DFT results

bare amorphous InGaZnO4, one impact of a neutral 25 eV Ar atom, incident along the normal, on a line that passes 0.86 Å from O 2.0 Å below the top and 1.02 Å from Zn 2.0 Å below the top, slab at 0 K by r²SCAN+rVV10 on r²SCAN geometries (remark: not checked against measurements; one trajectory, not a mean; a learned potential made the glass) -> net impact-induced energy change after slab relaxation, counting departed species at rest and taking the unimpacted slab plus free projectile as zero 1.43 eV
reconstructed bare β-Si3N4(0001), one impact of a neutral 50 eV Ar atom, normal incidence, impact line 0.67 Å from a N atom 0.5 Å below the top and 1.64 Å from a Si atom 0.9 Å below the top, slab at 0 K by DFT (r2SCAN) (remark: not checked against measurements; one trajectory, not a mean) -> net impact-induced energy change after slab relaxation, counting departed species at rest and taking the unimpacted slab plus free projectile as zero 4.60 eV
hydrogen-terminated silicon (100) in the 2×1 reconstruction (one H at each end of every dimer), one impact of a neutral 50 eV Ar atom, incident at 75° from the normal, on a line that passes 1.98 Å from H 1.4 Å above the top and 1.01 Å from H 1.4 Å above the top, slab at 0 K by r²SCAN+rVV10 on r²SCAN geometries (remark: not checked against measurements; a longer run might end differently; one trajectory, not a mean) -> net impact-induced energy change after slab relaxation, counting departed species at rest and taking the unimpacted slab plus free projectile as zero 2.49 eV
hydroxylated α-Al2O3(0001) with 15.3 bridging OH per nm², one impact of a neutral 50 eV Ar atom, normal incidence, b(H) = 1.44 Å and b(O) = 0.95 Å, with H 0.8 Å above the top and O at it, Ts = 0 K by r²SCAN+rVV10 on r²SCAN geometries (remark: not checked against measurements; a longer run might end differently; one trajectory, not a mean) -> net impact-induced energy change after slab relaxation, counting departed species at rest and taking the unimpacted slab plus free projectile as zero 4.33 eV
Mo(110), with half a layer of O in threefold hollows (2×1), one impact of a neutral 50 eV Ar atom, incident along the normal, on a line that passes 0.72 Å from O 1.1 Å above the top and 0.97 Å from Mo 0.1 Å below the top, slab at 0 K by DFT (r2SCAN) (remark: not checked against measurements; one trajectory, not a mean) -> net impact-induced energy change after slab relaxation, counting departed species at rest and taking the unimpacted slab plus free projectile as zero 0.58 eV
bare TiN(100), one impact of a neutral 50 eV Ar atom, incident at 30° from the normal, on a line that passes 0.06 Å from N at the top and 1.98 Å from Ti 0.2 Å below the top, slab at 0 K by PBEsol on r²SCAN geometries (remark: not checked against measurements; one trajectory, not a mean) -> net impact-induced energy change after slab relaxation, counting departed species at rest and taking the unimpacted slab plus free projectile as zero 4.85 eV